Calculated properties

* amorphous indium gallium zinc oxide with an atomic ratio of In:Ga:Zn = 5:1:6, In atom (neighbours O at 2.00, 2.06, 2.09 and 2.13 Å; nearest metal Zn at 3.06 Å; 2.46 Å from the defect) at an O vacancy (charge +1; the missing O was bonded to 3 In and 1 Zn; nearest metals Zn at 1.8 Å, In at 2.3 Å, In at 2.5 Å, In at 2.8 Å and In at 2.9 Å): LAK on r2SCAN geometries (remark: not checked against measurements; a learned potential made the glass; it may ionize in a larger cell; the isotropic part lacks core polarization; this form is never the stable one in HSE06) ¹¹⁵In hyperfine tensor average (A_xx + A_yy + A_zz)/3 65.0 MHz, principal value of A(¹¹⁵In) with the smallest magnitude 60.0 MHz, intermediate-magnitude principal value of the ¹¹⁵In hyperfine tensor 61.0 MHz, ¹¹⁵In A-tensor principal value (largest by absolute value) 75.0 MHz
* substrate-free Hf0.5Zr0.5O2 film with a thickness of 8 cation layers, cut parallel to the (111) plane of the polar Pca21 crystal, [001] polar axis, Hf and Zr on alternating atomic planes, H2O adsorbed on both surfaces at 4 per 45 Å² each: r2SCAN+rVV10 (remark: not checked against measurements) relaxation of the metal-layer spacing d_7,8 compared with the bulk crystal (first layer on the positive side of the polarization) 0.2 %
* AsH3/r-TiO2(110) (clean), 0.87 intact molecules per nm²: r2SCAN+rVV10 net Bader charge of the adsorbate 0.12 e, vacuum-level change caused by the adsorbate -0.60 eV
* TMIn on the bare GaN(10-10) surface, 1.01 intact molecules per nm²: RPBE-D3//r2SCAN+rVV10 (remark: not checked against measurements; at best metastable, as a reacted form is lower in r2SCAN+rVV10) adsorption energy E_ads (negative = exothermic) -1.38 eV
* Sc at the Σ11 (113)[1-10] symmetric tilt grain boundary of fcc Ir, solute coverage of one atom per 0.86 nm²: r²SCAN (remark: this method missed its lab check) E_seg,min (from a bulk Ir substitutional site, negative if bound) -0.28 eV
* 3C-SiC (F-43m) with Sn on 6.25% of the C sites (3.0×10²¹ cm⁻³), periodic array of neutral dopants, at the undoped r2SCAN lattice, no spin-orbit coupling: LAK on r2SCAN geometries (remark: not checked against measurements; the conduction band edge is ill-defined) E(lowest split CBM level, doped) − E_CBM(undoped) -0.848 eV, spectral weight of the lowest level of the split conduction band edge 29 %, doping-induced shift of the second-lowest level of the split conduction band edge 0.179 eV, CB-edge spectral weight in the 2nd-lowest split level 64 %
* Si substituting for Ti at the metastable form of the coincidence interface of C54 TiSi2(001) with N-terminated TiN(111), substituting on the most open Ti site, one antisite atom per 1.38 nm², matched at 7:19 surface cells, rotated by 4.2°, TiN strained by -3.1% and -3.6%, with a the shortest axis and c the longest: r²SCAN (remark: not checked against measurements; an idealized interface, with no sites tried inside the TiN; the clean interface may be only metastable) segregation energy relative to a substitutional site in bulk TiSi2 (negative = favorable segregation) -1.83 eV
* HfO2 in space group Pca2₁ (No. 29), film orientation (001), biaxial strain +1%, switching mode uniform, path via Pbcm with O through the cation planes: r2SCAN+rVV10 (remark: this method missed its lab check; real films switch at far lower fields) intrinsic switching field from the maximum slope of the energy path, forward 17.2 MV/cm, intrinsic E_c from the steepest slope of the path (backward) 17.3 MV/cm
* bare Co(0001) surface, C atom (in C3H7ClSi; bonded to 3 H and C) of reacted Si(nPr)Cl3 (split into C3H7ClSi (on Co) and 2 × Cl (on Co)), θ = 1.19 nm⁻²: RPBE ΔSCF on r2SCAN+rVV10 geometries (remark: not checked against measurements; other products may be lower; the hole is probably overscreened in this small cell; a charge-transfer final state, so the main line may lie higher) core-level C 1s binding-energy shift (relative to C bonded to 3 H and C in gaseous Si(nPr)Cl3, after adding the adsorbate-free surface's work function) -0.68 eV
* wurtzite ZnO, N atom occupying an O lattice site adjacent to an O vacancy, charge 0, spin 1/2, about Cs symmetry, nucleus: O with 4 Zn at 1.94 to 1.99 Å, 1.94 Å from the atom with the most spin, mean of 2 alike, the higher in isotropic coupling's size of 2 such: HSE06 (remark: this charge is never the stable one) oxygen-17 hyperfine interaction tensor eigenvalue closest to zero -14.3 MHz, ¹⁷O A-tensor eigenvalue of intermediate magnitude -14.4 MHz, principal component of A(¹⁷O) with the largest absolute value -26.0 MHz, core spin-polarisation contribution to A_iso(¹⁷O) 2.91 MHz
* adsorbed H atom on the bare (110) surface of RuAl, θ = 1.00 nm⁻²: vdW-DF2 (remark: the same calculation in r2SCAN+rVV10 missed its lab check) adsorption energy E_ads (negative = exothermic) -2.79 eV, adsorption energy E_ads, with ½ E(H2) as the adsorbate reference -0.35 eV
* reaction GaCl(OH)2(g) + e⁻ → GaCl(OH)⁺(g) + OH⁻(g) + e⁻: r2SCAN-D4//ωB97X-D3(BJ) (remark: not checked against measurements) thermodynamic energy threshold E_thr at 0 K 10.61 eV
* TaN(100) (cubic, clean, distorted), surface Ta atom (bonded to 5 N, and to C of the adsorbate; 0.3 Å below the adsorbate-free surface's top heavy atom; one of 2 alike) beside intact adsorbed Mo(CO)6, θ = 0.65 nm⁻²: PBEsol ΔSCF on r2SCAN+rVV10 geometries (remark: its lab check passed, but had no case like this; the thin slab distorts; the surface is metastable, as it has a lower form; the slab is probably too thin, so it may be 0.4 eV off) Ta 4f7/2 relative binding energy (substrate line set to zero) -0.55 eV
* 0.5 ML O(3-fold hollow)/Mo(110)-(2×1), surface Mo atom (bonded to O and 10 Mo, and to I of the adsorbate; 1.1 Å below the adsorbate-free surface's top heavy atom) beside intact adsorbed EtI, θ = 0.89 nm⁻²: PBEsol ΔSCF on r2SCAN+rVV10 geometries (remark: its lab check passed, but had no case like this) molybdenum 3d5/2 electron binding energy below the Fermi level after calibration against a single experimental peak 228.05 eV, Mo 3d5/2 relative binding energy (substrate line set to zero) 0.16 eV
* Cu_Sn in free-standing monolayer 1T-SnS2: dielectric-dependent range-separated hybrid r2SCAN (remark: such values missed their lab check) acceptor ionization energy (0/-) 1.74 eV, (0/-) level's depth below the conduction band minimum 1.85 eV, charge-state transition energy E(0/-1) on the absolute vacuum scale -6.29 eV, (-/2-) level relative to the valence band maximum 3.09 eV, (-/2-) level's depth below the conduction band minimum 0.50 eV, charge-state transition energy E(-1/-2) on the absolute vacuum scale -4.94 eV
* the gas-phase ion-pair formation e⁻ + InH2(NiPr2) → InH2⁻ + NiPr2⁺ (rearranged) + e⁻: ωB97M-V//ωB97X-D3(BJ) (remark: not checked against measurements) thermodynamic energy threshold E_thr at 0 K 6.42 eV
* gas-phase reaction Sb(OEt)3 → Sb(OH)(OEt)2 + C2H4: PBE0-D3(BJ) (remark: not checked against measurements) single-step enthalpy barrier at 298 K 246.6 kJ mol⁻¹, ΔS‡ (298 K, 1 bar), one step -4 J/(mol K)
* amorphous In-Ga-Zn oxide (In:Ga:Zn = 4:1:1), In atom (bonded to 5 O; 3.87 Å from the defect) (the higher in coupling of 2 such) at an O vacancy (charge 0; the missing O was bonded to 1 In and 2 Ga; nearest metals Ga at 1.4 Å, In at 1.9 Å, Ga at 2.0 Å, In at 3.5 Å and In at 3.6 Å): LAK on r2SCAN geometries (remark: such values missed their lab check, which had only other elements; a learned potential made the glass; the sign means little, as η is near 1) quadrupole coupling constant C_Q of ¹¹⁵In 383 MHz
* Mo substituting for Si at the coincidence interface of tetragonal MoSi2(110) with N-terminated TiN(111), one antisite atom per 0.71 nm², 4:9 coincidence of surface cells, 0.1° rotation, TiN strained by 0.9% and 0.6%: r²SCAN (remark: this method missed its lab check; an idealized interface, with no sites tried inside the TiN; the fracture surfaces are metastable) Rice–Wang ΔW_sep per antisite atom, antisite on the TiN fracture surface (negative = embrittling) -0.07 eV, areal change in work of separation, antisite atom on the TiN fracture surface -0.02 J/m^2
* the gas-phase reaction As(NiPr2)3 → As(NiPr2)2 + NiPr2: ωB97M-V//PBE0-D3(BJ) (remark: not checked against measurements) bond-breaking enthalpy at 298 K 209.2 kJ mol⁻¹, G(products) − G(reactants) at 298 K and 1 bar 135 kJ mol⁻¹, G(products) − G(reactants) at 500 K and 1 bar 87 kJ mol⁻¹, G(products) − G(reactants) at 700 K and 1 bar 39 kJ mol⁻¹
* Sn_i in a-SiN:H ([H] = 20 at.%), charge state q = +4, electron chemical potential at midgap, average over the cells' most stable sites: DD-PBE0 on r2SCAN geometries (remark: not checked against measurements; the glass is a bond-switching model; the guest binds to a flaw of the glass in some cells) E_sol vs. isolated Sn atom 4.10 eV
* monoclinic ZrO2, space group P21/c, with Sr on 3.12% and W on 3.12% of cation sites, fully relaxed Zr30SrWO64 supercell, one special quasi-random structure: r2SCAN+rVV10 mean static dielectric constant at fixed strain 20.7, minimum principal value of the static relative permittivity tensor at fixed strain 16.7, intermediate principal value of the clamped static dielectric tensor 21.8, largest principal static relative permittivity ε^S 23.5
* amorphous indium gallium zinc oxide with an atomic ratio of In:Ga:Zn = 1:1:4, O atom (bonded to 1 In and 3 Zn; 2.77 Å from the defect) at interstitial H (charge -1; as a hydroxyl; nearest metals Zn at 2.5 Å, Zn at 2.6 Å, In at 2.7 Å, In at 2.8 Å and Zn at 2.9 Å): r²SCAN (remark: not checked against measurements; a learned potential made the glass; it may ionize in a larger cell; metals trap two of the electrons, and in HSE06 such forms are almost never as stable as charge +1; without the cell's charged background, about 0.2 eV higher per unit of positive charge; with the core hole its sign may differ) initial-state O 1s core-level binding energy shift relative to the O average in the defect-free film -0.17 eV, defect-induced initial-state shift in the O 1s binding energy of the same atom 0.07 eV
* bond scission of adsorbed CH3CHCH that gives CH3CCH* and H* on ruthenium (10-15): RPBE//rev-vdW-DF2 activation barrier relative to the adsorbed reactant 0.16 eV